Computed values

Hg6MgS2Se5 in R3m; r2SCAN meta-GGA; density: 7.133 g/cc; mean distance to the closest neighbouring atom: 2.607 angstrom; a-axis length: 4.300 angstrom; c-axis lattice parameter: 73.57 angstrom; average Mg-site bond length (4 nearest neighbors): 2.589 angstrom
rhombohedral Mg$_4$N$_2$ClI in R$\bar{3}$m, No. 166; r2SCAN meta-GGA; density: 3.811 g/cc; mean distance to the closest neighbouring atom: 2.374 angstrom; a-axis length: 3.405 angstrom; c-axis lattice parameter: 37.43 angstrom; average Mg-site bond length (3 nearest neighbors): 2.198 angstrom
NbO in Pm-3m, +1% biaxial strain in the (110) plane; r2SCAN meta-GGA; density: 7.136 g/cc; mean distance to the closest neighbouring atom: 2.112 angstrom; shortest O nearest-neighbour distance: 2.112 angstrom; longest center-to-vertex distance in the O coordination polyhedron: 2.130 angstrom; ε$_{zz}$ (z normal to the (110) plane): -0.701 %; vs observed: unstrained NbO (cubic, Pm-3m): density 7.3 g/cm³ (theoretical density)
Ba4CdTe5 in I4/mmm; HSE06 hybrid DFT; density: 5.258 g/cc; mean distance to the closest neighbouring atom: 3.283 angstrom; a-axis length: 4.914 angstrom; c-axis lattice parameter: 33.99 angstrom; average Cd-site bond length (6 nearest neighbors): 3.337 angstrom